At the r²SCAN with half a core hole level, an O atom (neighbours Ga at 1.83 Å (which has 4 O), Zn at 1.91 Å (3 O), In at 2.14 Å (6 O)) in amorphous InGaZnO$_4$ with a low mass density of 5.24 g cm⁻³ (defect-free quenched configuration #3, spectral broadening 1 eV, measured ZnO peak used as the energy calibration standard) (remark: such values missed their lab check; a learned potential made the glass) shows a X-ray absorption onset E$_{onset}$ at the O K edge (0.25 Mb criterion) of 532.35 eV, an O K-edge absorption centroid position in the 528–548 eV window of 538.83 eV, a 1st peak energy in O K-XANES (of 4 peaks) of 534.5 eV, an energy position of oxygen K-edge XANES peak 2 of 4 of 536.0 eV, an O K-edge XAS peak energy E$_{peak}$ (3rd of 4) of 539.3 eV and a position of the 4th of 4 absorption peaks at the O K edge of 541.6 eV.